Computed values

Compound	System	Functional	Remark	E_CBM - E(0/-2) [eV]	E(0/-2) - E_VBM [eV]
O_i in amorphous InGaZnO4 with a low mass density of 5.24 g/cm³	at a site where it rests at charge 0 as a peroxide ion, with O bonded to Ga at 1.87 Å, Zn at 2.11 Å, and O bonded to Ga at 1.91 Å, In at 2.54 Å	DD-PBE0	a learned potential made the glass; not checked against measurements, and a related check on crystals missed; one site in one model	1.73	1.87